Computed values

Compound & Symmetry & Functional & VRH shear modulus G [GPa] & Hill-averaged Young's modulus [GPa] & Mixing enthalpy with respect to R3m Sr$_{2}$AuP and R3m Ca$_{2}$AuP [meV atom⁻¹] & Hill-averaged Poisson ratio & v$_{L}$ (polycrystal) [km/s] & Transverse elastic wave velocity in the polycrystal [km/s] \\
\hline
ordered Sr$_{1.5}$Ca$_{0.5}$AuP & Cm & r²SCAN & 16.56 & 42.76 & 6.307 & 0.291 & 3.304 & 1.793 \\